Relaxed structures from a DFT study of acetylacetone (enol) adsorbed on fluorinated wurtzite ZnO(0001), with 5.6 bridging F per nm²

They can include metastable forms and reference structures, such as a clean host or a free molecule. Learned potentials proposed many of the starting structures, and made any amorphous part.

A slab (C5F6H14O50Zn48), relaxed in r2SCAN+rVV10 with the first 54 atoms held:
123
Lattice="11.174 0 0 -5.587 9.677 0 0 0 32" pbc="T T F"
H 0.863 1.576 5
H 6.45 1.576 5
H 0.863 4.802 5
H 6.45 4.801 5
H 0.863 8.027 5
H 6.45 8.027 5
O 0.86 1.577 5.964
O 6.447 1.577 5.964
O 3.672 3.197 5.997
O 9.259 3.197 5.997
O 0.86 4.803 5.964
O 6.447 4.803 5.964
O -1.915 6.423 5.997
O 3.672 6.423 5.997
O 0.86 8.028 5.964
O 6.447 8.029 5.964
O -1.915 9.648 5.997
O 3.672 9.649 5.997
Zn 4.475 1.585 6.592
Zn 10.062 1.585 6.592
Zn 1.898 3.19 6.626
Zn 7.486 3.19 6.626
Zn -1.112 4.81 6.592
Zn 4.475 4.81 6.592
Zn -3.688 6.416 6.626
Zn 1.899 6.416 6.626
Zn -1.112 8.036 6.592
Zn 4.475 8.036 6.592
Zn -3.688 9.642 6.626
Zn 1.898 9.642 6.626
O 4.606 1.587 8.586
O 10.193 1.587 8.586
O 1.752 3.179 8.559
O 7.339 3.179 8.559
O -0.981 4.812 8.586
O 4.606 4.812 8.586
O 1.752 6.405 8.559
O 7.339 6.405 8.559
O -0.981 8.038 8.586
O 4.606 8.038 8.586
O -3.836 9.63 8.559
O 1.752 9.63 8.559
Zn 3.638 3.2 9.166
Zn 9.225 3.2 9.166
Zn -1.949 6.425 9.166
Zn 3.638 6.425 9.166
Zn -1.949 9.651 9.166
Zn 3.638 9.651 9.166
Zn 0.864 1.565 9.272
Zn 6.451 1.565 9.272
Zn 0.864 4.791 9.272
Zn 6.451 4.79 9.272
Zn 0.864 8.016 9.272
Zn 6.451 8.016 9.272
O 3.592 3.179 11.125
O 9.223 3.207 11.144
O 3.627 6.396 11.1
O -2.013 9.663 11.141
O 0.856 1.552 11.202
O 0.89 4.784 11.215
O 6.484 4.823 11.213
O -1.954 6.407 11.158
O 6.445 7.992 11.224
O 0.87 8.065 11.227
O 3.575 9.624 11.154
O 6.448 1.589 11.256
Zn 10.144 1.56 11.724
Zn 4.567 4.786 11.704
Zn -1.043 8.058 11.699
Zn 4.527 1.591 11.773
Zn -0.988 4.804 11.78
Zn 1.814 6.419 11.815
Zn 4.543 8 11.751
Zn 1.778 3.145 11.92
Zn 7.395 3.221 11.872
Zn -3.85 9.62 11.912
Zn 7.395 6.418 11.953
Zn 1.776 9.662 11.96
O 4.605 4.734 13.613
O 10.094 1.532 13.654
O 4.488 1.59 13.734
O 4.44 7.922 13.678
O -1.04 8.132 13.652
O -0.886 4.799 13.757
O 1.839 6.484 13.757
O 1.723 3.069 13.869
O 7.46 3.272 13.863
O -3.68 6.417 13.944
O -3.921 9.557 13.875
O 7.3 0.029 14.051
Zn -1.837 3.192 14.294
Zn -1.769 6.446 14.319
Zn 0.768 7.974 14.35
Zn 3.688 9.583 14.33
Zn -2.034 9.657 14.283
Zn 6.315 1.756 14.383
Zn 1.001 4.836 14.431
Zn 3.636 3.255 14.458
Zn 6.342 4.835 14.507
Zn 3.701 6.26 14.454
Zn 6.235 7.962 14.54
Zn 0.679 1.482 14.621
F 5.5 3.135 15.686
F 2.741 4.793 15.658
F 5.463 6.362 15.666
F -0.18 6.637 15.654
F 5.198 9.5 15.686
O -0.655 2.838 15.942
F 3.592 0.149 16.254
H 2.703 0.949 16.436
O 1.824 1.667 16.46
C -0.446 3.446 17.039
H -1.282 5.377 17.117
H 8.689 4.063 17.19
C 1.83 2.512 17.457
C -1.5 4.385 17.533
H 3.89 2.943 17.606
C 0.752 3.32 17.766
C 3.088 2.565 18.251
H 3.38 1.56 18.564
H 0.861 3.951 18.637
H -1.497 4.473 18.618
H 2.992 3.214 19.117

A slab (C5F6H14O50Zn48), relaxed in r2SCAN+rVV10 with the first 54 atoms held:
123
Lattice="11.174 0 0 -5.587 9.677 0 0 0 32" pbc="T T F"
H 0.863 1.576 5
H 6.45 1.576 5
H 0.863 4.802 5
H 6.45 4.801 5
H 0.863 8.027 5
H 6.45 8.027 5
O 0.86 1.577 5.964
O 6.447 1.577 5.964
O 3.672 3.197 5.997
O 9.259 3.197 5.997
O 0.86 4.803 5.964
O 6.447 4.803 5.964
O -1.915 6.423 5.997
O 3.672 6.423 5.997
O 0.86 8.028 5.964
O 6.447 8.029 5.964
O -1.915 9.648 5.997
O 3.672 9.649 5.997
Zn 4.475 1.585 6.592
Zn 10.062 1.585 6.592
Zn 1.898 3.19 6.626
Zn 7.486 3.19 6.626
Zn -1.112 4.81 6.592
Zn 4.475 4.81 6.592
Zn -3.688 6.416 6.626
Zn 1.899 6.416 6.626
Zn -1.112 8.036 6.592
Zn 4.475 8.036 6.592
Zn -3.688 9.642 6.626
Zn 1.898 9.642 6.626
O 4.606 1.587 8.586
O 10.193 1.587 8.586
O 1.752 3.179 8.559
O 7.339 3.179 8.559
O -0.981 4.812 8.586
O 4.606 4.812 8.586
O 1.752 6.405 8.559
O 7.339 6.405 8.559
O -0.981 8.038 8.586
O 4.606 8.038 8.586
O -3.836 9.63 8.559
O 1.752 9.63 8.559
Zn 3.638 3.2 9.166
Zn 9.225 3.2 9.166
Zn -1.949 6.425 9.166
Zn 3.638 6.425 9.166
Zn -1.949 9.651 9.166
Zn 3.638 9.651 9.166
Zn 0.864 1.565 9.272
Zn 6.451 1.565 9.272
Zn 0.864 4.791 9.272
Zn 6.451 4.79 9.272
Zn 0.864 8.016 9.272
Zn 6.451 8.016 9.272
O 3.607 3.195 11.149
O 9.179 3.19 11.121
O -2.007 6.433 11.133
O 3.594 6.447 11.141
O 3.635 9.609 11.136
O -1.992 9.668 11.122
O 6.45 1.546 11.239
O 0.892 1.605 11.214
O 0.866 4.778 11.217
O 6.472 4.791 11.239
O 0.854 8.039 11.212
O 6.482 8.023 11.228
Zn 10.159 1.575 11.666
Zn -1.044 4.818 11.688
Zn 4.551 4.824 11.691
Zn -1.054 8.055 11.714
Zn 4.54 1.573 11.772
Zn 4.603 8.018 11.796
Zn 7.374 3.156 11.893
Zn 1.747 6.413 11.865
Zn 1.82 9.614 11.905
Zn -3.801 9.658 11.919
Zn 1.796 3.195 11.966
Zn 7.366 6.418 11.965
O 10.126 1.588 13.589
O -1.114 4.832 13.617
O 4.54 4.89 13.636
O -1.088 8.082 13.643
O 4.519 1.585 13.73
O 1.676 6.418 13.834
O 4.671 7.966 13.756
O 1.784 0.074 13.864
O 7.392 3.084 13.91
O 1.904 9.572 13.89
O 1.829 3.251 13.971
O 7.351 6.355 13.974
Zn 3.557 6.453 14.227
Zn 9.308 3.186 14.27
Zn 3.748 3.257 14.345
Zn -1.899 6.461 14.331
Zn 3.811 9.62 14.312
Zn 6.349 1.465 14.438
Zn 6.344 4.706 14.369
Zn 0.704 1.636 14.51
Zn 0.651 4.825 14.523
Zn 0.698 8.035 14.475
Zn -1.924 9.636 14.48
Zn -4.699 8.144 14.68
F 5.532 0.001 15.649
F -0.302 3.24 15.624
F 10.907 0.138 15.682
F 5.323 3.461 15.688
F -0.305 6.425 15.659
O -2.918 8.422 16.024
F 3.582 6.444 16.21
H 4.733 6.709 16.364
O 5.843 6.986 16.389
C -2.656 7.954 17.178
C 6.464 6.545 17.454
H -0.583 7.88 17.5
H 5.477 4.682 17.649
H -1.26 9.483 17.685
C -3.454 6.973 17.818
C -1.44 8.432 17.896
C 5.713 5.551 18.272
H 4.758 5.979 18.587
H -3.067 6.576 18.745
H -1.512 8.252 18.967
H 6.28 5.24 19.145

A slab (C5F6H14O50Zn48), relaxed in r2SCAN+rVV10 with the first 54 atoms held:
123
Lattice="11.174 0 0 -5.587 9.677 0 0 0 32" pbc="T T F"
H 0.863 1.576 5
H 6.45 1.576 5
H 0.863 4.802 5
H 6.45 4.801 5
H 0.863 8.027 5
H 6.45 8.027 5
O 0.86 1.577 5.964
O 6.447 1.577 5.964
O 3.672 3.197 5.997
O 9.259 3.197 5.997
O 0.86 4.803 5.964
O 6.447 4.803 5.964
O -1.915 6.423 5.997
O 3.672 6.423 5.997
O 0.86 8.028 5.964
O 6.447 8.029 5.964
O -1.915 9.648 5.997
O 3.672 9.649 5.997
Zn 4.475 1.585 6.592
Zn 10.062 1.585 6.592
Zn 1.898 3.19 6.626
Zn 7.486 3.19 6.626
Zn -1.112 4.81 6.592
Zn 4.475 4.81 6.592
Zn -3.688 6.416 6.626
Zn 1.899 6.416 6.626
Zn -1.112 8.036 6.592
Zn 4.475 8.036 6.592
Zn -3.688 9.642 6.626
Zn 1.898 9.642 6.626
O 4.606 1.587 8.586
O 10.193 1.587 8.586
O 1.752 3.179 8.559
O 7.339 3.179 8.559
O -0.981 4.812 8.586
O 4.606 4.812 8.586
O 1.752 6.405 8.559
O 7.339 6.405 8.559
O -0.981 8.038 8.586
O 4.606 8.038 8.586
O -3.836 9.63 8.559
O 1.752 9.63 8.559
Zn 3.638 3.2 9.166
Zn 9.225 3.2 9.166
Zn -1.949 6.425 9.166
Zn 3.638 6.425 9.166
Zn -1.949 9.651 9.166
Zn 3.638 9.651 9.166
Zn 0.864 1.565 9.272
Zn 6.451 1.565 9.272
Zn 0.864 4.791 9.272
Zn 6.451 4.79 9.272
Zn 0.864 8.016 9.272
Zn 6.451 8.016 9.272
O 3.63 3.162 11.118
O 9.195 3.211 11.138
O -1.999 6.448 11.146
O -1.971 9.63 11.125
O 3.628 9.658 11.123
O 0.887 1.555 11.204
O 6.475 1.598 11.22
O 0.884 4.818 11.236
O 6.439 4.776 11.227
O 3.576 6.394 11.152
O 6.447 8.021 11.206
O 0.868 8.035 11.26
Zn 10.167 1.599 11.707
Zn -1.034 4.834 11.693
Zn 4.55 8.019 11.692
Zn 4.568 1.552 11.759
Zn 1.815 3.165 11.85
Zn 4.539 4.775 11.756
Zn -1.046 8.052 11.807
Zn 7.331 6.403 11.889
Zn -3.779 9.618 11.912
Zn 1.812 9.675 11.876
Zn 7.385 3.194 11.956
Zn 1.777 6.428 11.962
O 10.201 1.64 13.647
O -1.023 4.9 13.646
O 4.483 8.002 13.624
O 4.595 1.486 13.677
O 4.443 4.725 13.698
O 1.819 3.153 13.803
O -1.055 8.03 13.773
O 7.501 0.051 13.854
O 7.463 3.215 13.948
O 7.257 6.377 13.861
O -3.796 9.567 13.853
O 1.726 6.447 14.057
Zn 9.39 0.008 14.281
Zn -1.802 3.246 14.329
Zn 0.784 4.699 14.331
Zn -2.024 6.423 14.253
Zn 3.698 6.39 14.335
Zn 3.711 3.057 14.434
Zn 0.784 8.211 14.387
Zn 0.828 1.526 14.463
Zn 6.357 1.606 14.537
Zn 6.251 4.776 14.544
Zn 6.271 8.019 14.494
Zn -1.917 9.659 14.599
F -0.176 3.35 15.641
F 5.347 9.63 15.641
F 5.473 3.215 15.699
F 5.264 6.424 15.681
F 0.059 9.62 15.709
O 2.929 1.666 15.873
F -2.012 6.404 16.24
H -2.393 7.524 16.399
O -2.7 8.627 16.41
C 2.642 1.78 17.109
H 1.721 3.668 17.212
H 3.494 3.699 17.361
C -3.155 9.024 17.569
C 2.587 3.167 17.66
C 2.334 0.678 17.926
H 6.77 7.391 18.036
C -3.576 7.94 18.499
H -2.763 7.224 18.637
H 2.483 3.189 18.742
H 1.992 0.887 18.929
H -3.895 8.331 19.461

A slab (C5F6H14O50Zn48), relaxed in r2SCAN+rVV10 with the first 54 atoms held:
123
Lattice="11.174 0 0 -5.587 9.677 0 0 0 32" pbc="T T F"
H 0.863 1.576 5
H 6.45 1.576 5
H 0.863 4.802 5
H 6.45 4.801 5
H 0.863 8.027 5
H 6.45 8.027 5
O 0.86 1.577 5.964
O 6.447 1.577 5.964
O 3.672 3.197 5.997
O 9.259 3.197 5.997
O 0.86 4.803 5.964
O 6.447 4.803 5.964
O -1.915 6.423 5.997
O 3.672 6.423 5.997
O 0.86 8.028 5.964
O 6.447 8.029 5.964
O -1.915 9.648 5.997
O 3.672 9.649 5.997
Zn 4.475 1.585 6.592
Zn 10.062 1.585 6.592
Zn 1.898 3.19 6.626
Zn 7.486 3.19 6.626
Zn -1.112 4.81 6.592
Zn 4.475 4.81 6.592
Zn -3.688 6.416 6.626
Zn 1.899 6.416 6.626
Zn -1.112 8.036 6.592
Zn 4.475 8.036 6.592
Zn -3.688 9.642 6.626
Zn 1.898 9.642 6.626
O 4.606 1.587 8.586
O 10.193 1.587 8.586
O 1.752 3.179 8.559
O 7.339 3.179 8.559
O -0.981 4.812 8.586
O 4.606 4.812 8.586
O 1.752 6.405 8.559
O 7.339 6.405 8.559
O -0.981 8.038 8.586
O 4.606 8.038 8.586
O -3.836 9.63 8.559
O 1.752 9.63 8.559
Zn 3.638 3.2 9.166
Zn 9.225 3.2 9.166
Zn -1.949 6.425 9.166
Zn 3.638 6.425 9.166
Zn -1.949 9.651 9.166
Zn 3.638 9.651 9.166
Zn 0.864 1.565 9.272
Zn 6.451 1.565 9.272
Zn 0.864 4.791 9.272
Zn 6.451 4.79 9.272
Zn 0.864 8.016 9.272
Zn 6.451 8.016 9.272
O 3.63 3.162 11.118
O 9.195 3.211 11.138
O -2 6.449 11.146
O -1.971 9.63 11.125
O 3.628 9.658 11.123
O 0.887 1.555 11.204
O 6.475 1.598 11.22
O 0.884 4.818 11.236
O 6.439 4.777 11.227
O 3.576 6.395 11.152
O 6.446 8.021 11.206
O 0.868 8.035 11.26
Zn 10.167 1.599 11.708
Zn -1.035 4.834 11.693
Zn 4.549 8.019 11.692
Zn 4.568 1.551 11.758
Zn 1.814 3.165 11.849
Zn 4.539 4.775 11.755
Zn -1.046 8.052 11.807
Zn 7.331 6.404 11.89
Zn -3.779 9.618 11.913
Zn 1.812 9.675 11.876
Zn 7.384 3.194 11.956
Zn 1.776 6.429 11.961
O 10.201 1.64 13.648
O -1.023 4.9 13.646
O 4.482 8.002 13.625
O 4.594 1.486 13.676
O 4.442 4.726 13.697
O 1.818 3.153 13.802
O -1.054 8.03 13.773
O 7.501 0.051 13.854
O 7.462 3.215 13.948
O 7.257 6.378 13.862
O -3.796 9.566 13.854
O 1.725 6.448 14.057
Zn 9.39 0.008 14.282
Zn -1.802 3.246 14.329
Zn 0.783 4.699 14.331
Zn -2.024 6.423 14.254
Zn 3.698 6.39 14.334
Zn 3.71 3.058 14.431
Zn 0.784 8.211 14.387
Zn 0.828 1.527 14.467
Zn 6.357 1.606 14.537
Zn 6.25 4.776 14.544
Zn 6.271 8.019 14.495
Zn -1.917 9.66 14.598
F -0.175 3.35 15.641
F 5.347 9.631 15.642
F 5.471 3.214 15.698
F 5.262 6.422 15.68
F 0.06 9.621 15.71
O 2.924 1.669 15.871
F -2.005 6.407 16.24
H -2.382 7.53 16.403
O -2.688 8.631 16.417
C 2.658 1.787 17.111
H 1.733 3.673 17.211
H 3.506 3.71 17.347
C -3.11 9.032 17.587
C 2.603 3.176 17.655
C 2.377 0.686 17.94
H 6.857 7.382 18.104
C -3.487 7.95 18.538
H 2.507 3.204 18.738
H -2.658 7.249 18.66
H 2.06 0.897 18.95
H -3.785 8.345 19.505

A slab (C5F6H14O50Zn48), relaxed in r2SCAN+rVV10 with the first 54 atoms held:
123
Lattice="11.174 0 0 -5.587 9.677 0 0 0 32" pbc="T T F"
H 0.863 1.576 5
H 6.45 1.576 5
H 0.863 4.802 5
H 6.45 4.801 5
H 0.863 8.027 5
H 6.45 8.027 5
O 0.86 1.577 5.964
O 6.447 1.577 5.964
O 3.672 3.197 5.997
O 9.259 3.197 5.997
O 0.86 4.803 5.964
O 6.447 4.803 5.964
O -1.915 6.423 5.997
O 3.672 6.423 5.997
O 0.86 8.028 5.964
O 6.447 8.029 5.964
O -1.915 9.648 5.997
O 3.672 9.649 5.997
Zn 4.475 1.585 6.592
Zn 10.062 1.585 6.592
Zn 1.898 3.19 6.626
Zn 7.486 3.19 6.626
Zn -1.112 4.81 6.592
Zn 4.475 4.81 6.592
Zn -3.688 6.416 6.626
Zn 1.899 6.416 6.626
Zn -1.112 8.036 6.592
Zn 4.475 8.036 6.592
Zn -3.688 9.642 6.626
Zn 1.898 9.642 6.626
O 4.606 1.587 8.586
O 10.193 1.587 8.586
O 1.752 3.179 8.559
O 7.339 3.179 8.559
O -0.981 4.812 8.586
O 4.606 4.812 8.586
O 1.752 6.405 8.559
O 7.339 6.405 8.559
O -0.981 8.038 8.586
O 4.606 8.038 8.586
O -3.836 9.63 8.559
O 1.752 9.63 8.559
Zn 3.638 3.2 9.166
Zn 9.225 3.2 9.166
Zn -1.949 6.425 9.166
Zn 3.638 6.425 9.166
Zn -1.949 9.651 9.166
Zn 3.638 9.651 9.166
Zn 0.864 1.565 9.272
Zn 6.451 1.565 9.272
Zn 0.864 4.791 9.272
Zn 6.451 4.79 9.272
Zn 0.864 8.016 9.272
Zn 6.451 8.016 9.272
O 3.586 3.186 11.126
O 9.181 3.179 11.143
O -2.007 6.426 11.126
O 3.578 6.412 11.123
O -2.005 9.643 11.124
O 3.605 9.664 11.136
O 0.882 1.581 11.225
O 6.468 1.579 11.234
O 0.874 4.812 11.226
O 6.48 4.796 11.231
O 0.888 8.034 11.231
O 6.467 8.015 11.221
Zn 4.551 1.573 11.687
Zn -1.041 4.811 11.681
Zn 4.56 4.802 11.665
Zn -1.032 8.035 11.681
Zn 4.554 8.029 11.667
Zn 10.163 1.585 11.752
Zn 1.774 3.196 11.937
Zn 1.778 6.417 11.947
Zn -3.818 9.637 11.94
Zn 1.798 9.647 11.94
Zn 7.375 3.187 11.958
Zn 7.368 6.415 11.957
O 4.521 1.556 13.625
O -1.085 4.84 13.608
O 4.534 4.782 13.592
O -1.046 8.042 13.614
O 4.516 7.996 13.59
O 10.188 1.59 13.704
O 1.793 3.248 13.924
O -3.813 9.611 13.912
O 1.841 9.655 13.94
O 7.394 3.183 13.976
O 1.792 6.428 13.96
O 7.377 6.408 13.966
Zn 3.698 3.18 14.267
Zn 9.318 3.21 14.317
Zn 3.71 6.389 14.283
Zn -1.886 6.451 14.322
Zn -1.903 9.626 14.297
Zn 3.756 9.627 14.311
Zn 6.283 1.568 14.518
Zn 0.668 4.833 14.514
Zn 6.268 4.793 14.53
Zn 6.261 8.007 14.518
Zn 0.711 8.056 14.5
Zn 0.772 1.618 14.623
F 5.255 6.328 15.645
F -0.206 9.646 15.641
F 5.261 3.175 15.653
F -0.329 3.363 15.688
F -0.305 6.472 15.669
F 5.248 9.45 15.684
O 1.91 1.365 16.332
H -3.434 9.543 16.421
O -2.855 8.76 16.721
H 3.437 3.736 17.064
H 1.653 3.705 17.241
C 2.61 1.811 17.297
H -0.67 7.716 17.544
C 2.592 3.272 17.589
C -2.092 9.258 17.683
C 3.419 0.915 18.03
C -1.199 8.272 18.322
H 2.735 3.468 18.651
H 4.048 1.289 18.823
H -1.801 7.548 18.879
H -0.494 8.751 18.996

A slab (F6H6O48Zn48), relaxed in r2SCAN+rVV10 with the first 54 atoms held:
108
Lattice="11.174 0 0 -5.587 9.677 0 0 0 28" pbc="T T F"
H 0.863 1.576 5
H 6.45 1.576 5
H 0.863 4.802 5
H 6.45 4.801 5
H 0.863 8.027 5
H 6.45 8.027 5
O 0.86 1.577 5.964
O 6.447 1.577 5.964
O 3.672 3.197 5.997
O 9.259 3.197 5.997
O 0.86 4.803 5.964
O 6.447 4.803 5.964
O -1.915 6.423 5.997
O 3.672 6.423 5.997
O 0.86 8.028 5.964
O 6.447 8.029 5.964
O -1.915 9.648 5.997
O 3.672 9.649 5.997
Zn 4.475 1.585 6.592
Zn 10.062 1.585 6.592
Zn 1.898 3.19 6.626
Zn 7.486 3.19 6.626
Zn -1.112 4.81 6.592
Zn 4.475 4.81 6.592
Zn -3.688 6.416 6.626
Zn 1.899 6.416 6.626
Zn -1.112 8.036 6.592
Zn 4.475 8.036 6.592
Zn -3.688 9.642 6.626
Zn 1.898 9.642 6.626
O 4.606 1.587 8.586
O 10.193 1.587 8.586
O 1.752 3.179 8.559
O 7.339 3.179 8.559
O -0.981 4.812 8.586
O 4.606 4.812 8.586
O 1.752 6.405 8.559
O 7.339 6.405 8.559
O -0.981 8.038 8.586
O 4.606 8.038 8.586
O -3.836 9.63 8.559
O 1.752 9.63 8.559
Zn 3.638 3.2 9.166
Zn 9.225 3.2 9.166
Zn -1.949 6.425 9.166
Zn 3.638 6.425 9.166
Zn -1.949 9.651 9.166
Zn 3.638 9.651 9.166
Zn 0.864 1.565 9.272
Zn 6.451 1.565 9.272
Zn 0.864 4.791 9.272
Zn 6.451 4.79 9.272
Zn 0.864 8.016 9.272
Zn 6.451 8.016 9.272
O 3.582 3.186 11.116
O 3.63 6.394 11.107
O -1.991 9.667 11.126
O 0.865 1.555 11.204
O 6.46 1.571 11.233
O 9.242 3.216 11.173
O 0.894 4.799 11.21
O 6.45 4.833 11.209
O -1.954 6.44 11.172
O 6.425 7.954 11.209
O 0.859 8.075 11.237
O 3.596 9.639 11.174
Zn 4.537 1.61 11.755
Zn 10.171 1.555 11.752
Zn 7.358 3.222 11.802
Zn 4.54 4.776 11.774
Zn -0.969 4.854 11.762
Zn 1.818 6.433 11.82
Zn 4.537 7.992 11.779
Zn -1.044 8.085 11.768
Zn -3.838 9.583 11.816
Zn 1.786 3.163 11.932
Zn 7.391 6.402 11.969
Zn 1.788 9.659 11.972
O 4.553 1.61 13.685
O 10.171 1.594 13.738
O 4.532 4.672 13.678
O 4.43 7.936 13.713
O -1.071 8.218 13.739
O -3.91 9.421 13.745
O 7.441 3.275 13.78
O -0.885 4.845 13.772
O 1.832 6.521 13.752
O 1.651 3.107 13.862
Zn -1.86 3.249 13.981
O 7.496 6.352 13.952
O 7.356 0.041 14.055
Zn 3.503 0.112 14.288
Zn 6.35 1.754 14.368
Zn -1.781 6.493 14.371
Zn 0.771 8.007 14.361
Zn 3.748 9.619 14.365
Zn 0.881 1.39 14.525
Zn 6.295 4.788 14.535
Zn 1 4.886 14.476
Zn 3.68 6.243 14.479
Zn 6.25 7.902 14.513
Zn 3.574 3.153 14.644
F -0.171 6.645 15.64
F 2.717 1.398 15.657
F 5.601 3.125 15.679
F 2.672 4.819 15.679
F 5.45 6.377 15.659
F 5.354 9.636 15.652
